Compound & Space group & Theory & Result \\
\hline
LiYCu₂O₄ & I4₁/a & DFT-r2SCAN & density 5.55 g/cm³; cohesive energy 4.68 eV/atom \\
TlCrCl₃ & I4/mcm & r2SCAN+U & largest atomic moment 3.47 μB; magnetisation 0.37 T; lead of parallel spins over the best other order 8 meV per magnetic atom \\